DFT results

TASK predicts that C10H8I2F2N2Pt [P-1] (at 0.5 GPa) has a calculated band gap of 2.35 eV.
HSE06 predicts that trigonal TaNbCo4 [P-3m1] has a calculated band gap of 0.00 eV.